Calculations on ordered AgI0.5Br0.5 (Amm2) with DFT (PBEsol) yield a calculated minimum direct band gap of 0.886 eV. With DFT (PBEsol), we obtain for TaCoAl2 (Fmmm) a heat of formation of -0.09 eV atom⁻¹.